Simulation summary

Compound	Space group	Case	Theory	Remark	Result
Pd3Se8	R-3	-	MS1	-	density of states within about 0.4 eV of the Fermi level 0.547 states/eV per atom
V<sub>3</sub>AlC<sub>2</sub> (vanadium aluminum carbide)	P6<sub>3</sub>/mmc	N incorporated on the C sublattice (N<sub>C</sub>), 1/16 substitution	DFT-PBEsol	-	density of states within about 0.4 eV of the Fermi level 0.511 states/eV per atom
Pd5CuGa6	C2/m	neutral Cu-on-Pd antisite (site 3 of 3), 36-atom cell	DFT (r2SCAN)	doubtful: the average over energy may be far from the value at the Fermi level itself, and can even change the other way	density of states within about 0.4 eV of the Fermi level 0.276 states/eV per atom
Ca-Mn-Al compound CaMn<sub>4</sub>Al<sub>8</sub>	Immm	neutral missing Al atom (v<sub>Al</sub>) (12-fold site), supercell of 26 atoms	mTASK	-	density of states within about 0.4 eV of the Fermi level 0.434 states/eV per atom; spin polarisation near the Fermi level -41.91 %; net spin moment of the cell 26.2 μB; largest spin moment on one atom 3.623 μB
V-Cr compound V<sub>5</sub>Cr	P6<sub>3</sub>/mmc	-	BEEF-vdW	-	density of states within about 0.4 eV of the Fermi level 0.765 states/eV per atom
La-Cu-Al compound La<sub>2</sub>Cu<sub>3</sub>Al	P6<sub>3</sub>/mmc	neutral Cu on the Al site (Cu<sub>Al</sub>), supercell of 36 atoms	DFT (r2SCAN)	-	density of states within about 0.4 eV of the Fermi level 0.509 states/eV per atom
AuO (gold oxide)	C2/c	-	DFT-PBEsol	doubtful: it relaxed to a cell whose proportions differ from the given one's by over 8%	density of states within about 0.4 eV of the Fermi level 0.261 states/eV per atom
V<sub>5</sub>S<sub>4</sub> (vanadium sulfide)	I4/m	Sn incorporated on the vanadium sublattice (Sn<sub>V</sub>) (7-fold site), 1/15 substitution	DFT-PBEsol	-	density of states within about 0.4 eV of the Fermi level 0.691 states/eV per atom
Zr-Mo-Fe compound Zr<sub>2</sub>MoFe<sub>3</sub>	R-3m	Y incorporated on the Zr sublattice (Y<sub>Zr</sub>), 1/12 substitution	DFT-PBEsol	doubtful: it relaxed to a cell whose proportions differ from the given one's by over 8%	density of states within about 0.4 eV of the Fermi level 1.001 states/eV per atom; spin polarisation near the Fermi level -0.59 %; net spin moment of the cell 0.307 μB; largest spin moment on one atom 1.189 μB
Y<sub>3</sub>ZnN (yttrium zinc nitride)	Pnma	Ga incorporated on the Zn sublattice (Ga<sub>Zn</sub>), 1/8 substitution	DFT-PBEsol	doubtful: the average over energy may be far from the value at the Fermi level itself, and can even change the other way	density of states within about 0.4 eV of the Fermi level 0.418 states/eV per atom
L12 TaIr3	Pm-3m	-	optB88-vdW	-	density of states within about 0.4 eV of the Fermi level 0.415 states/eV per atom
D019 Ni<sub>3</sub>In	-	Mg incorporated on the Ni sublattice (Mg<sub>Ni</sub>), 1/18 substitution	hybrid DFT (HSE06)	doubtful: the average over energy may be far from the value at the Fermi level itself, and can even change the other way	density of states within about 0.4 eV of the Fermi level 0.325 states/eV per atom
Zr4TiC5	R-3m	neutral Ti-on-Zr antisite (site 1 of 2), 30-atom cell	OFR2	-	density of states within about 0.4 eV of the Fermi level 0.163 states/eV per atom
CoPt4	I4/mmm	Fe substituting for Co, 1 in 5	hybrid DFT (HSE06)	-	density of states within about 0.4 eV of the Fermi level 0.625 states/eV per atom; spin polarisation near the Fermi level -15.18 %; net spin moment of the cell 17.18 μB; largest spin moment on one atom 3.719 μB
ScRuGa	P-62m	-	r2SCAN+SOC	-	density of states within about 0.4 eV of the Fermi level 0.497 states/eV per atom
Sc-Hf-Rh-Zn compound ScHfRhZn	P4mm	Al incorporated on the Zn sublattice (Al<sub>Zn</sub>), 1/8 substitution	DFT-PBEsol	-	density of states within about 0.4 eV of the Fermi level 0.673 states/eV per atom
Ba-Zn-Sn compound BaZnSn<sub>2</sub>	C2/c	Au incorporated on the Zn sublattice (Au<sub>Zn</sub>), 1/8 substitution	hybrid DFT (HSE06)	-	density of states within about 0.4 eV of the Fermi level 0.254 states/eV per atom
ScNi2Ag	P4/mmm	Lu substituting for Sc, 25% Lu	DFT-PBEsol	doubtful: differences from other cells or methods may come from unequal k-meshes, smearings or other settings	density of states within about 0.4 eV of the Fermi level 0.391 states/eV per atom
Ca2ZrPt3Ge4	P-4m2	neutral Pt vacancy (5-fold site), 30-atom cell	DFT (r2SCAN)	-	density of states within about 0.4 eV of the Fermi level 0.420 states/eV per atom
Rh-In compound Rh<sub>7</sub>In	Fm-3m	Cd incorporated on the In sublattice (Cd<sub>In</sub>), 1/4 substitution	HISS	-	density of states within about 0.4 eV of the Fermi level 0.624 states/eV per atom
Zr<sub>2</sub>WMoC<sub>4</sub> (zirconium tungsten molybdenum carbide)	P2/m	neutral missing Mo atom (v<sub>Mo</sub>), supercell of 32 atoms	r2SCAN+SOC	-	density of states within about 0.4 eV of the Fermi level 0.303 states/eV per atom
SrGa2Al6	P4/mmm	-	MS0	-	density of states within about 0.4 eV of the Fermi level 0.406 states/eV per atom
Ba-Pd-Au compound BaPd<sub>5</sub>Au<sub>7</sub>	Imm2	Pt incorporated on the Pd sublattice (Pt<sub>Pd</sub>) (next to 7 Au and 3 Pd), x_Pt = 20%	DFT-PBEsol	-	density of states within about 0.4 eV of the Fermi level 0.516 states/eV per atom
Sc<sub>3</sub>HfSn<sub>2</sub>C<sub>2</sub> (scandium hafnium tin carbide)	P3m1	-	r2SCAN+SOC	-	density of states within about 0.4 eV of the Fermi level 0.319 states/eV per atom
Ga<sub>3</sub>S<sub>4</sub> (gallium sulfide)	I4<sub>1</sub>/amd	neutral missing Ga atom (v<sub>Ga</sub>) (4-fold site), supercell of 28 atoms	DFT-PBEsol	-	density of states within about 0.4 eV of the Fermi level 0.131 states/eV per atom
Zr2O	P-3m1	neutral O vacancy, 27-atom cell	DFT (r2SCAN)	-	density of states within about 0.4 eV of the Fermi level 0.403 states/eV per atom
Fe-Pt compound Fe<sub>2</sub>Pt	Fd-3m	Ir incorporated on the Pt sublattice (Ir<sub>Pt</sub>), 1/8 substitution	DFT (r2SCAN)	-	density of states within about 0.4 eV of the Fermi level 0.479 states/eV per atom; spin polarisation near the Fermi level -47.94 %; largest spin moment on one atom 2.865 μB
Ba3MgAg2	P4/mmm	-	r2SCAN+SOC	-	density of states within about 0.4 eV of the Fermi level 0.867 states/eV per atom
Mg-Ag-Sn compound MgAg<sub>2</sub>Sn	P4/mmm	neutral Sn on the Ag site (Sn<sub>Ag</sub>), supercell of 32 atoms	HSE12s	-	density of states within about 0.4 eV of the Fermi level 0.280 states/eV per atom
ZrMoS<sub>2</sub>Te<sub>2</sub>	P3m1	neutral missing S atom (v<sub>S</sub>) (next to 3 Zr), supercell of 24 atoms	r2SCAN+rVV10	-	density of states within about 0.4 eV of the Fermi level 0.345 states/eV per atom
Ta-Mo compound TaMo<sub>4</sub>	I4/mmm	neutral Mo on the Ta site (Mo<sub>Ta</sub>), supercell of 25 atoms	DFT-PBEsol	-	density of states within about 0.4 eV of the Fermi level 0.536 states/eV per atom
Sr-Au-Pb compound Sr<sub>3</sub>Au<sub>2</sub>Pb<sub>4</sub>	C2/m	-	rVV10	-	density of states within about 0.4 eV of the Fermi level 0.412 states/eV per atom